Computed values

the reaction CH3N(CH3)CH2CH* → CH3N(CH3)CHCH* + H* on Al-terminated NiAl(100) was studied in harmonic transition-state theory on optB88-vdW//rev-vdW-DF2 (remark: the same calculation in rev-vdW-DF2 missed its lab check on barriers), where its log10 of the forward rate coefficient in s⁻¹ at 200 °C equals 5.3, its log10 of the forward rate coefficient in s⁻¹ at 300 °C equals 6.8, its log10 of the forward rate coefficient in s⁻¹ at 400 °C equals 7.8 and its base-10 logarithm of the per-site reverse rate constant in s⁻¹ at 300 °C and unit coverages equals 1.7.

Within harmonic transition-state theory on RPBE//rev-vdW-DF2, the reaction Co(CH3CH(CH2)NC(CH3)NCH(CH3)CH3)(iPr-amd)* → Co(iPr-amd)* + CH3CH(CH2)NC(CH3)NCH(CH3)CH3* on Co(0001) (iPr-amd: N,N'-diisopropylacetamidinate) (remark: the barrier may be far too high, as the path may not begin at the reactant's lowest pose) is found to have a log10 of the forward rate coefficient in s⁻¹ at 200 °C of 13.0, a log10 of the forward rate coefficient in s⁻¹ at 300 °C of 13.1, a log10 of the forward rate coefficient in s⁻¹ at 400 °C of 13.1 and a base-10 logarithm of the per-site reverse rate constant in s⁻¹ at 300 °C and unit coverages of 6.4.

Within harmonic transition-state theory on optB88-vdW//rev-vdW-DF2, dissociation of Mo((CH3)3CN)2* into Mo((CH3)3CN)* and (CH3)3CN* on Si-terminated Mo5Si3(110) (remark: the same calculation in rev-vdW-DF2 missed its lab check on barriers; no saddle, as the path falls straight to the products) is found to have a log10 of the forward rate coefficient in s⁻¹ at 200 °C of 11.6, a log10 of the forward rate coefficient in s⁻¹ at 300 °C of 11.7, a log10 of the forward rate coefficient in s⁻¹ at 400 °C of 11.8 and a base-10 logarithm of the per-site reverse rate constant in s⁻¹ at 300 °C and unit coverages of 10.2.

the reaction Ir(C2H4)2(Cp)* + H* → Ir(C2H4)2* + CpH* on Ir(100) was studied in harmonic transition-state theory on RPBE//rev-vdW-DF2 (remark: only an estimate, as no saddle converged), where its log10 of the forward rate constant in site⁻¹ s⁻¹ at 200 °C and unit coverages equals 7.7, its log10 of the forward rate constant in site⁻¹ s⁻¹ at 300 °C and unit coverages equals 8.5 and its log10 of the forward rate constant in site⁻¹ s⁻¹ at 400 °C and unit coverages equals 9.0.

the reaction Al(C2H5)2* → Al(C2H5)* + C2H5* on Al/Cu-terminated η2-CuAl(001) (axes b < c < a) was studied in harmonic transition-state theory on optB88-vdW//rev-vdW-DF2 (remark: the same calculation in rev-vdW-DF2 missed its lab check on barriers), where its log10 of the forward rate coefficient in s⁻¹ at 200 °C equals 10.2, its log10 of the forward rate coefficient in s⁻¹ at 300 °C equals 10.7, its log10 of the forward rate coefficient in s⁻¹ at 400 °C equals 11.0 and its base-10 logarithm of the per-site reverse rate constant in s⁻¹ at 300 °C and unit coverages equals 6.8.

Within harmonic transition-state theory on r2SCAN+rVV10//rev-vdW-DF2, the reaction HfCpCl* → HfCl* + (Cp)* on Si-terminated HfSi(210) (axes b < c < a) (remark: the same calculation in rev-vdW-DF2 missed its lab check on barriers; a much lower path may exist) is found to have a log10 of the forward rate coefficient in s⁻¹ at 200 °C of -10.7, a log10 of the forward rate coefficient in s⁻¹ at 300 °C of -6.4, a log10 of the forward rate coefficient in s⁻¹ at 400 °C of -3.4 and a base-10 logarithm of the per-site reverse rate constant in s⁻¹ at 300 °C and unit coverages of 9.0.

the reaction SiH2I2* → SiH2I* + I* on Ni-terminated δ-Ni2Si(100) (axes b < a < c) precovered with 5.7 Cl per nm² (1.05 nm² cell) was studied in harmonic transition-state theory on rev-vdW-DF2 (remark: this method missed its lab check on clean surfaces' barriers; an adsorbed state may be short-lived; it may split as it lands), where its log10 of the forward rate coefficient in s⁻¹ at 200 °C equals 9.5, its log10 of the forward rate coefficient in s⁻¹ at 300 °C equals 10.0 and its log10 of the forward rate coefficient in s⁻¹ at 400 °C equals 10.3.

Within harmonic transition-state theory on r2SCAN+rVV10//rev-vdW-DF2, the reaction Al(CH3)2Cl* → Al(CH3)Cl* + CH3* on Al-terminated Al3Ti(110) precovered with 3.6 N(CH3)2 per nm² (1.4 nm² cell) (remark: the same calculation in rev-vdW-DF2 missed its lab check on clean surfaces' barriers; an adsorbed state may be short-lived; the layer rearranges into a higher form than its reference, and a lower one may exist; no saddle, as the path falls straight to the products; may be too fast, as any rise to the separated fragments isn't counted) is found to have a log10 of the forward rate coefficient in s⁻¹ at 200 °C of 9.3, a log10 of the forward rate coefficient in s⁻¹ at 300 °C of 9.4 and a log10 of the forward rate coefficient in s⁻¹ at 400 °C of 9.6.

Within harmonic transition-state theory on rev-vdW-DF2, the reaction Rh(C2H4)2(acac)* → Rh(CH3C(O)CHC(CH2)O)(C2H4)2* + H* on Rh(211) precovered with 11.2 H per nm² (1.78 nm² cell, acac: acetylacetonate) (remark: this method missed its lab check on clean surfaces' barriers; may be too fast, as any rise to the separated fragments isn't counted) is found to have a log10 of the forward rate coefficient in s⁻¹ at 200 °C of 9.6, a log10 of the forward rate coefficient in s⁻¹ at 300 °C of 10.1 and a log10 of the forward rate coefficient in s⁻¹ at 400 °C of 10.5.

the reaction Al(CH3CH(CH2)CH3)3I* → Al(CH3CH(CH2)CH3)3* + I* on Al/Cu-terminated θ-CuAl2(101) was studied in harmonic transition-state theory on RPBE//rev-vdW-DF2 (remark: no saddle was found on the path), where its log10 of the forward rate coefficient in s⁻¹ at 200 °C equals 13.0, its log10 of the forward rate coefficient in s⁻¹ at 300 °C equals 13.1, its log10 of the forward rate coefficient in s⁻¹ at 400 °C equals 13.1 and its base-10 logarithm of the per-site reverse rate constant in s⁻¹ at 300 °C and unit coverages equals 11.4.

CH3CCHC* dissociation to CH2CCHC* + H* on the RuAl(110) surface exposing both Al and Ru was studied in harmonic transition-state theory on r2SCAN+rVV10//rev-vdW-DF2 (remark: the same calculation in rev-vdW-DF2 missed its lab check on barriers; the slab's lower magnetic state isn't used), where its log10 of the forward rate coefficient in s⁻¹ at 200 °C equals 10.5, its log10 of the forward rate coefficient in s⁻¹ at 300 °C equals 10.9, its log10 of the forward rate coefficient in s⁻¹ at 400 °C equals 11.1 and its base-10 logarithm of the per-site reverse rate constant in s⁻¹ at 300 °C and unit coverages equals 8.1.

the surface reaction AlH2(CH3)_ads → AlH2_ads + CH3_ads on Ni2Al3(10-11), Al termination was studied in harmonic transition-state theory on rev-vdW-DF2 (remark: this method missed its lab check on barriers), where its log10 of the forward rate coefficient in s⁻¹ at 200 °C equals 5.0, its log10 of the forward rate coefficient in s⁻¹ at 300 °C equals 6.2, its log10 of the forward rate coefficient in s⁻¹ at 400 °C equals 7.1, its base-10 logarithm of the per-site reverse rate constant in s⁻¹ at 300 °C and unit coverages equals 6.4 and its log₁₀ of the surface reaction probability per collision from the gas phase at 300 °C equals 0.0.

the surface reaction SiH3N(CH3)2* → SiH2N(CH3)2* + H* on NiSi (111), Ni/Si-terminated, carrying 1.9 EtCp per nm² beforehand (simulation cell of 1.54 nm² in the surface plane) was studied in harmonic transition-state theory on RPBE//rev-vdW-DF2 (remark: the saddle has no imaginary mode on a rigid slab; the saddle is mainly another motion than the bond's breaking; may be too fast, as any rise to the separated fragments isn't counted; the reactant is unbound in this method, so this means little), where its log10 of the forward rate coefficient in s⁻¹ at 200 °C equals 10.8, its log10 of the forward rate coefficient in s⁻¹ at 300 °C equals 11.1 and its log10 of the forward rate coefficient in s⁻¹ at 400 °C equals 11.3.

Within harmonic transition-state theory on rev-vdW-DF2, SiHCl3* → SiCl3* + H* on Si-terminated C54-TiSi2(111) with 13.2 F/nm² preadsorbed (simulation cell of 1.36 nm² in the surface plane) (remark: this method missed its lab check on clean surfaces' barriers; the surface itself rearranges; the layer rearranges into a lower form than its reference; the barrier may be too high, as the path starts above the reactants' lowest state; counts from the reactant's rearranged layer; the top may be too high, as its layer is in a higher form than the reactant's; the search may have missed a lower arrangement of the layer; may include a further rebuilding of the surface; the layer is metastable; may be too fast, as any rise to the separated fragments isn't counted) is found to have a log10 of the forward rate coefficient in s⁻¹ at 200 °C of -10.1, a log10 of the forward rate coefficient in s⁻¹ at 300 °C of -6.2 and a log10 of the forward rate coefficient in s⁻¹ at 400 °C of -3.4.

the reaction Ni(CH2CHCH2)(Cp)* → Ni(CH2CCH2)(Cp)* + H* on Si-terminated NiSi2(111) precovered with 2.6 N(CH3)2 per nm² (simulation cell of 1.15 nm² in the surface plane) was studied in harmonic transition-state theory on r2SCAN+rVV10//rev-vdW-DF2 (remark: the same calculation in rev-vdW-DF2 missed its lab check on clean surfaces' barriers; may be too fast, as any rise to the separated fragments isn't counted), where its log10 of the forward rate coefficient in s⁻¹ at 200 °C equals -3.9, its log10 of the forward rate coefficient in s⁻¹ at 300 °C equals -0.8, its log10 of the forward rate coefficient in s⁻¹ at 400 °C equals 1.5 and its log10 γ (reaction probability per gas-phase collision with the surface, no blocking by the layer, 300 °C) equals -7.1.

the surface reaction HCOOH_ads → HCOO_ads + H_ads on Mo(321) with 10.8 × 10¹⁴ cm⁻² of preadsorbed F (simulation cell of 1.11 nm² in the surface plane) was studied in harmonic transition-state theory on RPBE//rev-vdW-DF2 (remark: the reactant is unbound in this method, so this means little), where its log10 of the forward rate coefficient in s⁻¹ at 200 °C equals 5.7, its log10 of the forward rate coefficient in s⁻¹ at 300 °C equals 7.0 and its log10 of the forward rate coefficient in s⁻¹ at 400 °C equals 8.0.

Within harmonic transition-state theory on r2SCAN+rVV10//rev-vdW-DF2, the reaction Sc(cyclo[C(CH2)CHCHCHCH])(MeCp)2* → Sc(MeCp)2* + cyclo[C(CH2)CHCHCHCH]* on Sc/Si-terminated ScSi(010) (axes c < a < b) (remark: the same calculation in rev-vdW-DF2 missed its lab check on barriers; an adsorbate's ring lies on the surface, and has nearly left its metal) is found to have a log10 of the forward rate coefficient in s⁻¹ at 200 °C of 8.7, a log10 of the forward rate coefficient in s⁻¹ at 300 °C of 9.6 and a log10 of the forward rate coefficient in s⁻¹ at 400 °C of 10.2.

Within harmonic transition-state theory on RPBE//rev-vdW-DF2, the reaction SiH2I2* → SiH2I* + I* on Si-terminated tetragonal MoSi2(112) precovered with 4.0 N(CH3)2 per nm² (1.24 nm² cell) (remark: the barrier may be too high, as the path starts above the reactants' lowest state; the surface itself rearranges; the layer rearranges into a higher form than its reference, and a lower one may exist; DFT didn't follow the whole path; the reactant is unbound in this method, so this means little) is found to have a log10 of the forward rate coefficient in s⁻¹ at 200 °C of -15.4, a log10 of the forward rate coefficient in s⁻¹ at 300 °C of -10.5 and a log10 of the forward rate coefficient in s⁻¹ at 400 °C of -7.0.

CH3CH2I* → C2H5* + I* on Ru(0001) with 1.3 hfac ligands per nm² preadsorbed (1.59 nm² cell, hfac: hexafluoroacetylacetonate) was studied in harmonic transition-state theory on optB88-vdW//rev-vdW-DF2 (remark: the same calculation in rev-vdW-DF2 missed its lab check on clean surfaces' barriers; further bonds break past the saddle), where its log10 of the forward rate coefficient in s⁻¹ at 200 °C equals 11.3, its log10 of the forward rate coefficient in s⁻¹ at 300 °C equals 11.5, its log10 of the forward rate coefficient in s⁻¹ at 400 °C equals 11.7 and its base-10 logarithm of the per-site reverse rate constant in s⁻¹ at 300 °C and unit coverages equals -0.2.

the reaction SiHCl3* → SiCl3* + H* on Si-terminated PtSi(011) (axes b < a < c) precovered with 3.8 CH3 per nm² (simulation cell of 1.58 nm² in the surface plane) was studied in harmonic transition-state theory on rev-vdW-DF2 (remark: this method missed its lab check on clean surfaces' barriers; may be too fast, as any rise to the separated fragments isn't counted), where its log10 of the forward rate coefficient in s⁻¹ at 200 °C equals 10.3, its log10 of the forward rate coefficient in s⁻¹ at 300 °C equals 10.6, its log10 of the forward rate coefficient in s⁻¹ at 400 °C equals 10.8 and its log10 γ (reaction probability per gas-phase collision with the surface, no blocking by the layer, 300 °C) equals -1.5.

Within harmonic transition-state theory on optB88-vdW//rev-vdW-DF2, the elementary step Si3H8* ⟶ SiH3SiH2* + SiH3* on CoSi2(111) (Si termination) precovered with 1.8 PF3/nm² (simulation cell of 1.12 nm² in the surface plane) (remark: the same calculation in rev-vdW-DF2 missed its lab check on clean surfaces' barriers) is found to have a log10 of the forward rate coefficient in s⁻¹ at 200 °C of 1.2, a log10 of the forward rate coefficient in s⁻¹ at 300 °C of 2.9, a log10 of the forward rate coefficient in s⁻¹ at 400 °C of 4.2 and a log10 γ (reaction probability per gas-phase collision with the surface, no blocking by the layer, 300 °C) of -7.2.

the reaction Hf(cyclo[CCHCHCHCH])Cp(NH)* → Hf(cyclo[CCHCHCHCH])(Cp)* + NH* on Hf/N-terminated HfN(100) was studied in harmonic transition-state theory on rev-vdW-DF2 (remark: this method missed its lab check on barriers), where its log10 of the forward rate coefficient in s⁻¹ at 200 °C equals -12.6, its log10 of the forward rate coefficient in s⁻¹ at 300 °C equals -8.3, its log10 of the forward rate coefficient in s⁻¹ at 400 °C equals -5.3 and its base-10 logarithm of the per-site reverse rate constant in s⁻¹ at 300 °C and unit coverages equals 7.8.

Within harmonic transition-state theory on r2SCAN+rVV10//rev-vdW-DF2, the reaction Al(CH3O)I* → AlI* + CH3O* on Al-terminated D023-ZrAl3(110) (remark: the same calculation in rev-vdW-DF2 missed its lab check on barriers) is found to have a log10 of the forward rate coefficient in s⁻¹ at 200 °C of 4.6, a log10 of the forward rate coefficient in s⁻¹ at 300 °C of 5.9, a log10 of the forward rate coefficient in s⁻¹ at 400 °C of 6.9 and a base-10 logarithm of the per-site reverse rate constant in s⁻¹ at 300 °C and unit coverages of 8.1.

splitting of W(CH3)Cl5* into co-products WCl5* and CH3* on the (110) face of tungsten was studied in harmonic transition-state theory on r2SCAN+rVV10//rev-vdW-DF2 (remark: the same calculation in rev-vdW-DF2 missed its lab check on barriers; the path may rise further; the barrier may be far too high, as the path may not begin at the reactant's lowest pose; only an estimate, as no saddle converged), where its log10 of the forward rate coefficient in s⁻¹ at 200 °C equals 10.7, its log10 of the forward rate coefficient in s⁻¹ at 300 °C equals 11.3, its log10 of the forward rate coefficient in s⁻¹ at 400 °C equals 11.7 and its base-10 logarithm of the per-site reverse rate constant in s⁻¹ at 300 °C and unit coverages equals -19.7.